DFT results

| formula | case | method | remark | quadrupole coupling C_Q of ⁶⁷Zn [MHz] |
|---|---|---|---|---|
| amorphous phase of InGaZnO$_{4}$ (270 K/ps quench) | Zn atom (bonded to 3 O; to 4 O without the defect; 1.98 Å from the defect) at an O vacancy (charge 0; the missing O was bonded to 2 In and 2 Zn; nearest metals In at 1.4 Å, Zn at 2.0 Å, Zn at 2.0 Å, Zn at 3.3 Å and Ga at 3.3 Å) | LAK on r2SCAN geometries | such values missed their lab check; a learned potential made the glass; the structure isn't a minimum in HSE06; includes a lasting rearrangement of the glass; the sign means little, as η is near 1 | 17.7 |